First-principles data

formula, space group, case, method, remark, E_form [eV]
Cu-Al compound Cu₃Al, #123, "neutral Cu antisite on the Al site, supercell of 32 atoms, under copper-rich conditions", PET-OMat-S (machine-learned potential), -, -0.04
In₃PAs₂, #156, "neutral As vacancy defect (site 2 of 2), 24-atom supercell, elemental reference states", GGA-PBE, doubtful: it includes the strain energy of another functional's geometry, 1.91
scandium titanium nitride (Sc₃TiN₄), #221, "neutral N vacancy defect (next to 6 Sc), 32-atom supercell, elemental reference states", PET-OMat-S (machine-learned potential), -, 3.69
NbS2, P63/mmc, "neutral H interstitial, 24-atom cell, Nb-rich", PET-OMat-S (machine-learned potential), doubtful: it includes the strain energy of another functional's geometry, -0.27
Ga5AlN6, Cm, "neutral Ga vacancy (site 4 of 5), 36-atom cell, from the pure elements", MACE-MPA-0 (machine-learned potential), -, 6.19
tantalum boride (Ta₃B₂), #127, "neutral Ta vacancy defect (12-fold site), supercell of 30 atoms, under boron-rich conditions", PET-MAD-S 1.6 (machine-learned potential), -, 1.43
lanthanum gold antimonide (La₂Au₃Sb), #25, "neutral Au vacancy defect (next to 1 Au and 2 Sb), (001) biaxial strain ε = +1% (indexed on the ordered crystal's axes), 24 atoms per cell, elemental reference states", WC, doubtful: it includes the strain energy of another functional's geometry, 1.32
beta-molybdenum diboride, #166, "neutral B vacancy defect (site 2 of 2), supercell of 24 atoms, under boron-rich conditions", GGA-PBEsol, -, 0.84
SnSi4Ge5, Imm2, "neutral Sn-on-Si antisite (site 1 of 4), 30-atom cell, from the pure elements", LDA, doubtful: it includes the strain energy of another functional's geometry, 0.07
PbFCl-type BaFI, -, "neutral I vacancy defect, 24-atom supercell, elemental reference states", SevenNet-0 (machine-learned potential), doubtful: it relaxed to a cell whose proportions differ from the given one's by over 8%, 1.96
ilmenite-type lithium metaniobate, -, "neutral Nb vacancy defect, 40-atom supercell, elemental reference states", r²SCAN, doubtful: it includes the strain energy of another functional's geometry, 17.06
vanadium tin telluride (VSnTe₄), #10, "neutral C in an interstitial position, 24-atom supercell, elemental reference states", r²SCAN+rVV10, doubtful: it includes the strain energy of another functional's geometry, 3.05
InGa3Se2S2, P3m1, "neutral S-on-In antisite, 32-atom cell, from the pure elements", PBE+D3(BJ), -, 2.27
CdSnPAs, #160, "neutral P vacancy defect, 28-atom supercell, elemental reference states", LDA, doubtful: it includes the strain energy of another functional's geometry, 1.16
Al-Cu compound AlCu, #2, "neutral Al vacancy defect (next to 3 Al and 8 Cu), supercell of 30 atoms, under aluminum-rich conditions", GGA-PBEsol, doubtful: it includes the strain energy of another functional's geometry, 2.18
Ti₂CN, #166, "neutral H in an interstitial position, 28-atom supercell, elemental reference states", LDA, doubtful: it includes the strain energy of another functional's geometry, 0.90
FeB-type lanthanum monosilicide, -, "neutral Si vacancy defect, supercell of 32 atoms, under silicon-rich conditions", r²SCAN+D3(BJ)-ATM, -, 2.34
ordered ZrS₁.₅Se₀.₅, #164, "neutral Se vacancy defect, 36-atom supercell, elemental reference states", PET-OMat-S+D3(BJ) (machine-learned potential), -, 2.73
ordered Ga₁.₅Al₀.₅O₃, #8, "neutral O vacancy defect (site 4 of 6), 30-atom supercell, elemental reference states", LDA, doubtful: it includes the strain energy of another functional's geometry, 5.45
Sb₆SeTe₈, #8, "neutral Se antisite on the Sb site (site 2 of 4), 30-atom supercell, elemental reference states", r²SCAN+D3(BJ), -, 1.05
magnesium cadmium zinc oxide (MgCd₃Zn₂O₆), #156, "neutral O vacancy defect (site 4 of 6), 36-atom supercell, elemental reference states", GGA-PBEsol, doubtful: it includes the strain energy of another functional's geometry, 3.56
ZrPI, -, "neutral Zr vacancy defect in a sheet, 36-atom supercell, elemental reference states", GGA-PBEsol, -, 4.41
ditantalum pentoxide, #65, "neutral Ta vacancy defect, supercell of 28 atoms, under oxygen-rich conditions", SevenNet-l3i5 (machine-learned potential), -, 3.06
AlBN₂, #26, "neutral N vacancy defect (next to 2 Al and 2 B), 64-atom supercell, elemental reference states", RPBE, doubtful: it includes the strain energy of another functional's geometry, 3.95
Au-Ag-In compound Au₃AgIn, #156, "neutral Au antisite on the Ag site, 30-atom supercell, elemental reference states", GGA-PBEsol, doubtful, 0.01
Sn3GeO8, Pmmm, "neutral H interstitial, 24-atom cell, from the pure elements", vdW-DF-C09, -, -0.45
ZrSeTe, #156, "neutral interstitial Se, 27-atom supercell, elemental reference states", PBE+D3(BJ), -, 1.68
B1 aluminium arsenide, -, "neutral As antisite on the Al site, supercell of 54 atoms, under aluminum-rich conditions", PET-OMAD-S (machine-learned potential), -, 1.33
ordered In₀.₈Al₀.₂As₀.₂P₀.₈, #8, "neutral Al antisite on the In site (site 3 of 4), 30-atom supercell, elemental reference states", LDA, doubtful: it includes the strain energy of another functional's geometry, -0.50
CsK3Cl4, Pm-3m, "neutral Cl vacancy (next to 6 K), 32-atom cell, from the pure elements", GGA-PBE, -, 4.44
MgMnS2, Pm, "neutral Mg vacancy, 32-atom cell, from the pure elements", GGA-PBE, -, 2.61
mercury(II) telluride, #154, "neutral Te vacancy defect, biaxially strained by +2.25% in the (0001) plane, supercell of 24 atoms, tellurium-rich", GGA-PBEsol, doubtful, 0.96